TASK on r2SCAN geometries predicts that β-Ga2O3 (C2/m) with B on 1.67% of the Ga sites (6.3×10²⁰ cm⁻³) (periodic array of neutral dopants, site beside 4 O, at the undoped r2SCAN lattice, site symmetry m, no spin-orbit coupling) (remark: not checked against measurements; another form is close in energy, and other methods may prefer it) has a shift on doping of the lowest level into which the valence band edge splits of -0.093 eV, a spectral weight of the lowest level into which the valence band edge splits of 15 %, a shift on doping of the second-lowest level into which the valence band edge splits of 0.018 eV and a spectral weight of the second-lowest level into which the valence band edge splits of 76 %.

r2SCAN predicts that Tl-substituted Si3Ge (P-4m2, 6.25% of Ge atoms replaced, dopant density 7.5×10²⁰ cm⁻³) (long-range-ordered alloy, regularly spaced neutral dopants, constrained to the pristine r2SCAN cell, no SO coupling) (remark: not checked against measurements) has a shift on doping of the lowest level into which the valence band edge splits of -0.809 eV, a spectral weight of the lowest level into which the valence band edge splits of 11 %, a shift on doping of the second-lowest level into which the valence band edge splits of 0.187 eV and a spectral weight of the second-lowest level into which the valence band edge splits of 87 %.

TASK on r2SCAN geometries predicts that N-substituted Si3Ge (P-4m2, 1.56% of Ge atoms replaced, dopant density 1.9×10²⁰ cm⁻³) (ordered alloy, charge-neutral dopants repeated periodically, cell at the pristine-host r2SCAN lattice, dopant site symmetry m (Cs), spin-orbit omitted) (remark: not checked against measurements; another form is close in energy, and other methods may prefer it) has a shift on doping of the lowest level into which the valence band edge splits (majority spin) of -0.028 eV, a spectral weight of the lowest level into which the valence band edge splits (majority spin) of 58 %, a shift on doping of the second-lowest level into which the valence band edge splits (majority spin) of 0.039 eV and a spectral weight of the second-lowest level into which the valence band edge splits (majority spin) of 36 %.

HSE06 on r2SCAN geometries predicts that InGaZnO4:Br (R3m, 6.25% substitution on the O site, [Br] = 3.1×10²¹ cm⁻³) (Ga/Zn layer-ordered crystal, charge-neutral dopants repeated periodically, Ga_1Zn_3-coordinated site of symmetry 3m, cell at the pristine-host r2SCAN lattice, spin-orbit omitted) (remark: not checked against measurements; the structure may be peculiar to so small a cell) has a shift on doping of the lowest level into which the valence band edge splits of -0.386 eV, a spectral weight of the lowest level into which the valence band edge splits of 12 %, a shift on doping of the second-lowest level into which the valence band edge splits of -0.276 eV and a spectral weight of the second-lowest level into which the valence band edge splits of 53 %.